At the PBEsol level, a (110)-oriented surface of Hf<sub>5</sub>MnRh<sub>4</sub> [P4/mmm, no. 123] (6.8 Å thick layer) shows a highest spin magnetic moment among all atomic sites of 2.393 μ_B.

According to r2SCAN+rVV10, BaCo<sub>3</sub>NiO<sub>8</sub> [R-3m, no. 166] has a highest spin magnetic moment among all atomic sites of 0.278 μ_B.

According to r²SCAN, Mn substituting for Ir (14-fold site) in MgTi2CrIr2Al2 [P-4m2] (1 in 8) has a highest spin magnetic moment among all atomic sites of 2.984 μ_B.

According to r²SCAN, a neutral Ga vacancy (VGa) (site 2 of 4) in Ga<sub>4</sub>Al<sub>2</sub>P<sub>5</sub>As [P3m1, no. 156] (36-atom supercell) has a highest spin magnetic moment among all atomic sites of 0.321 μ_B.

According to MS0, RbFeS<sub>2</sub> [Immm, no. 71] has a highest spin magnetic moment among all atomic sites of 3.322 μ_B. In the lab, RbFeS2 (C2/c) shows an ordered moment of 1.83 μB (for Fe, moment slightly tilted from chain axis).

At the r2SCAN+rVV10 level, VSe (vanadium monoselenide) [Cmcm, no. 63] shows a highest spin magnetic moment among all atomic sites of 2.510 μ_B.

At the r2SCAN+rVV10 level, Zn2Cr3GaSe8 [R-3m] (remark: not the ground state) shows a highest spin magnetic moment among all atomic sites of 3.008 μ_B.

According to SOGGA11-X, a neutral Cs vacancy (VCs) in ordered Cs<sub>0.5</sub>Rb<sub>0.5</sub>CaBi [P4mm, no. 99] (24-atom supercell) has a highest spin magnetic moment among all atomic sites of 0.304 μ_B.

At the HSE06 level, Na2ReI6 [P-31m] (remark: not the ground state) shows a highest spin magnetic moment among all atomic sites of 2.304 μ_B.

At the PBEsol level, a (11-20)-oriented surface of LiTbSe<sub>2</sub> [R-3m, no. 166] (6.0 Å thick layer) shows a highest spin magnetic moment among all atomic sites of 5.904 μ_B.

According to LDA, NiBiAsO5 [P-1] has a highest spin magnetic moment among all atomic sites of 1.548 μ_B.

At the r2SCAN+rVV10 level, a (100)-oriented surface of AgNi<sub>2</sub>GaF<sub>8</sub> [Cmmm, no. 65] (10.0 Å thick layer) shows a highest spin magnetic moment among all atomic sites of 1.766 μ_B.

According to MS-B86bl, MnIn2GeO6 [R3] has a highest spin magnetic moment among all atomic sites of 4.514 μ_B.

According to PBEsol+SOC, ZrTaCo<sub>4</sub> [F-43m, no. 216] has a highest spin magnetic moment among all atomic sites of 0.332 μ_B and a magnitude of the largest atomic orbital magnetic moment of 0.029 μ_B.

At the PBEsol level, PbFCl-type NdSeF shows a highest spin magnetic moment among all atomic sites of 2.999 μ_B.

At the HSE06 level, Fe<sub>2</sub>CoCuN [P4/mmm, no. 123] shows a highest spin magnetic moment among all atomic sites of 2.672 μ_B.

According to r2SCAN+rVV10, a (010)-oriented surface of Ca<sub>2</sub>CoTeO<sub>6</sub> [P2<sub>1</sub>/c, no. 14] (11.2 Å thick layer) has a highest spin magnetic moment among all atomic sites of 2.867 μ_B.

According to HSE06, AgCu<sub>2</sub>MnSe<sub>4</sub> [I-42m, no. 121] has a highest spin magnetic moment among all atomic sites of 3.701 μ_B.

At the HSE06 level, InMnF<sub>3</sub> [C2/m, no. 12] (remark: not the ground state) shows a highest spin magnetic moment among all atomic sites of 4.397 μ_B.

At the HSE06 level, a (100)-oriented surface of Co<sub>2</sub>Ni<sub>3</sub>Al<sub>2</sub> [C2/m, no. 12] (3.7 Å thick layer) (remark: doubtful: the cells may be in different spin or electronic states, so their differences needn't come from the stated change) shows a highest spin magnetic moment among all atomic sites of 1.861 μ_B.

At the TASK level, RbCrC2O6 [R-3] shows a highest spin magnetic moment among all atomic sites of 3.076 μ_B.

At the HSEsol level, a (11-20)-oriented surface of EuCdPb [P6<sub>3</sub>mc, no. 186] (5.0 Å thick layer) shows a highest spin magnetic moment among all atomic sites of 6.980 μ_B.

At the PBEsol level, a substitutional Te impurity at the Br site (TeBr) in Ba<sub>2</sub>F<sub>2</sub>BrI [P4mm, no. 99] (1 in every 4 substituted) (remark: doubtful: two programs disagree under PBEsol) shows a highest spin magnetic moment among all atomic sites of 0.647 μ_B.

According to LDA, Mn<sub>2</sub>SCl<sub>2</sub> [C2/m, no. 12] has a highest spin magnetic moment among all atomic sites of 4.395 μ_B.

At the r2SCAN+rVV10 level, Ru substituting for Ag in AgNCO [P21/m] (1 in 8) (remark: doubtful) shows a highest spin magnetic moment among all atomic sites of 2.120 μ_B.

According to PBEsol, a substitutional Ge impurity at the O site (Ge<sub>O</sub>) (site 3 of 3) in CaV<sub>2</sub>O<sub>6</sub> (calcium metavanadate) [C2/m, no. 12] (1 in every 18 substituted) (remark: doubtful: differences from other cells or methods may come from unequal k-meshes, smearings or other settings) has a highest spin magnetic moment among all atomic sites of 0.923 μ_B.

According to r2SCAN+rVV10, MnPtSe4 [C2/m] (remark: not the ground state) has a highest spin magnetic moment among all atomic sites of 3.466 μ_B.

According to SOGGA, the (0001) surface of Fe6ZrGe4 [R-3m] (6.6 Å film) (remark: not the ground state) has a highest spin magnetic moment among all atomic sites of 2.459 μ_B.

At the HSE06 level, MnAu9Ag2 [P4/mmm] (remark: not the ground state) shows a highest spin magnetic moment among all atomic sites of 4.473 μ_B.

According to HSE06, a (010)-oriented surface of ZrVS<sub>4</sub> [Pc, no. 7] (18.1 Å thick layer) has a highest spin magnetic moment among all atomic sites of 1.780 μ_B.

According to LDA, a substitutional C impurity at the Se site (CSe) in wurtzite magnesium selenide [P6<sub>3</sub>mc, no. 186] (1 in every 24 substituted) (remark: doubtful: differences from other cells or methods may come from unequal k-meshes, smearings or other settings) has a highest spin magnetic moment among all atomic sites of 0.669 μ_B.

According to HLE17, K<sub>2</sub>NiBr<sub>5</sub> [I4mm, no. 107] has a highest spin magnetic moment among all atomic sites of 0.858 μ_B.